Simulation summary

compound & space group & system & method & result \\
\hline
LaAu4Ga3 & P4/mmm & - & LDA & calculated band gap 0.00 eV \\
alpha-Sn2P2O7 & P21/c & - & GGA-PBEsol & mean electron effective mass 0.77 electron masses \\
CaAg$_{2}$AlSe$_{4}$ & I222 & in the BaAg$_{2}$AlSe$_{4}$ lattice & GGA-PBEsol & density of states within about 0.2 eV of the Fermi level 0.320 states/eV per atom \\
SrN$_{6}$ & P2$_{1}$/m & uniaxial strain ε = +0.5% along [100] & HSE & calculated band gap 5.19 eV \\
Hf$_{2}$TiIrO$_{8}$ & C2/m & -4.5% (001) biaxial strain, out-of-plane dimension fixed & GGA-PBEsol & density of states within about 0.4 eV of the Fermi level 0.401 states/eV per atom; spin polarisation near the Fermi level -25.01 %; largest spin moment on one atom 0.489 μB; energy relative to the unstrained cell 80.88 meV/atom; mean in-plane stress, positive in tension -24.18 GPa \\
Fe$_{5}$Pt$_{4}$Ni & P4/mmm & - & EAM (force field) & elastic constant C44 92.64 GPa; Poisson's ratio (Hill average) 0.375; longitudinal speed of sound in a polycrystal 4.211 km/s; transverse speed of sound in a polycrystal 1.881 km/s; elastic Debye temperature 272.6 K \\
Pd$_{3}$Ag$_{2}$Bi & Cmmm & - & r²SCAN & density of states within about 0.2 eV of the Fermi level 0.387 states/eV per atom \\
Hf$_{2}$GaC & R3m & - & HSE & volume 16.4 Å³ per atom \\
Ta4CrW3N4 & I4mm & +3% biaxial strain in the (001) plane & r²SCAN & strain normal to the (001) plane -1.991 % \\
Ru$_{5}$Rh & C2/m & under biaxial strain of +1.2% in the (001) plane & r²SCAN & density of states within about 0.4 eV of the Fermi level 0.885 states/eV per atom; energy relative to the unstrained cell 7.378 meV/atom; mean in-plane stress, positive in tension 7.010 GPa \\
SmLa2O4Cl & P4/mmm & - & SevenNet-l3i5 (machine-learned potential) & elastic constant C11 142.5 GPa; elastic constant C12 52.59 GPa; elastic constant C13 14.30 GPa; elastic constant C33 60.92 GPa; elastic constant C44 -12.87 GPa \\
Hf$_{2}$InO & P6$_{3}$/mmc & - & TPSS & density of states within about 0.2 eV of the Fermi level 0.624 states/eV per atom \\
Hf2FePdP2 & P-4m2 & - & B1WC & calculated band gap 1.43 eV \\
SrMg2Ag2 & I4/mmm & - & PET-OMat-S (machine-learned potential) & elastic constant C44 18.85 GPa; Poisson's ratio (Hill average) 0.333; longitudinal speed of sound in a polycrystal 3.494 km/s; transverse speed of sound in a polycrystal 1.749 km/s; elastic Debye temperature 198.5 K \\
C18H10F2N2 & P21/c & - & r²SCAN+D3(BJ) & volume 9.5 Å³ per atom \\
Mg$_{2}$Be$_{2}$ZnTe$_{5}$ & R3m & under 0.5 GPa & r²SCAN & change in volume -0.827 % \\
ZnCdSn$_{2}$O$_{6}$ & R3 & - & GGA-PBEsol & hole mass (harmonic mean over directions) 2.061 m_e \\
AuF & - & ultrathin sheet, in the TlF lattice & r²SCAN & ionization potential 7.27 eV \\
Chevrel-phase Mo$_{3}$Te$_{4}$ & - & - & r²SCAN & formation energy -0.30 eV per atom \\
MgZnSSe & P2/m & under 6 GPa & vdW-DF3-opt1 & calculated band gap 0.00 eV \\
Li$_{6}$LaSc & P4/mmm & - & GGA-PBEsol & formation energy 0.24 eV per atom \\
Pd$_{5}$Cu$_{3}$ & P4/mmm & - & HSE & volume 13.9 Å³ per atom \\
Hf2CN4 & P-3m1 & +2% biaxial strain in the (0001) plane & SCAN+rVV10 & volume 12.3 Å³ per atom \\
CdZn$_{2}$STe$_{2}$ & C222 & under biaxial strain of +2% in the (001) plane & LDA & volume 24.1 Å³ per atom \\